Computed values

Ca3Ga4O9 in No. 35 by r2SCAN → hole effective mass along [100] 2.4 mₑ, mh* (∥ c) 12 mₑ
Cu4HfSe4 in No. 121 by r2SCAN → in-plane (ab) hole effective mass 1.2 mₑ, mh* (∥ c) 1.6 mₑ